Simulation summary

When a Mn substitutional on Al in sapphire (Al₂O₃) (ground-state structure at each charge state q) is calculated with DD-r2SCAN (remark: not checked against measurements), the Ω_rel for q = +1 with E_F at the valence-band maximum is 1.3 Å³ and the relaxation volume at charge +1, Fermi level at the bottom of the conduction band is 9.3 Å³.
When Lu-doped wurtzite Al₀.₆₇Sc₀.₃₃N with Lu on 4.17% of cation sites (no applied stress, one SQS realization with cell contents Al₃₀Sc₁₆Lu₂N₄₈) is calculated with HSE06 (remark: the same calculation in r2SCAN+rVV10 missed its lab check), the ε_∞,⊥ is 4.82 and the ε∞ (E ∥ c) is 5.03.
We ran r2SCAN on r2SCAN+rVV10 geometries on a C atom (bonded to 3 H and C; one of 8 alike) of intact adsorbed Ti(OiPr)4 on β-Si3N4(0001) with 6.0 NH2 and 6.0 NH per nm² (coverage 0.67 per nm²) and found that its ground-state Bader charge of C is -0.02 e, its atoms-in-molecules (AIM) charge on C with the core vacancy present and its charge counted is -1.10 e, its adsorbate's uptake of Bader electrons in response to core ionisation (overstates the charge transfer) is 0.08 and its range of initial-state C 1s core-level shifts among like atoms (max − min) is 0.43 eV.
When AlH3(N(CH3)3) adsorbed on Ir(111) precovered with 11.6 F per nm² (1.03 nm² of surface per periodic cell) is calculated with rev-vdW-DF2 (remark: this method missed its lab check on clean surfaces; it may split as it lands), the adsorption energy E_ads (negative = bound) is -6.66 eV.
When a free pair of neutral platinum and mercury atoms (lowest state found, head-on (180° c.m. scattering), c.m. energies) is calculated with scalar-relativistic PBE0 (remark: not checked against measurements; lacks spin-orbit coupling, which matters here), the classical turning point at 1 eV is 2.116 Å, the classical turning point at 3 eV is 1.994 Å, the classical turning point at 10 eV is 1.795 Å, the classical turning point at 30 eV is 1.569 Å and the classical turning point at 100 eV is 1.295 Å.
We ran LAK + defect scattering theory on a vacancy on the Ru sublattice in Ru₂Si (Pnma) (Wyckoff 4c site of Ru, shortest interatomic distance 2.45 Å (to Si)) (remark: not checked against measurements) and found that its Δρ_0,avg/c in the dilute limit is 35.8 μΩ cm per at.%.
We ran RPBE on the Σ3 (110) twist grain boundary in rock-salt TiC (remark: not checked against measurements) and found that its excess energy of the grain boundary per unit area is 2.403 J/m2.
When the reaction RuCp2(g) + [AlH(CH3)2]3(g) → RuAl(s) + 2 Al(CH3)3(g) + 2 CpH(g) + 1/2 H2(g) is calculated with RPBE//rev-vdW-DF2 (remark: this method missed its lab check, putting depositions too far uphill), the reaction energy without zero-point or thermal corrections is -0.37 eV, the free energy of reaction, ΔG_r, at 200 °C and a partial pressure of 1 bar for each gas is -2.33 eV, the free energy of reaction, ΔG_r, at 300 °C and a partial pressure of 1 bar for each gas is -2.73 eV and the free energy of reaction, ΔG_r, at 400 °C and a partial pressure of 1 bar for each gas is -3.12 eV.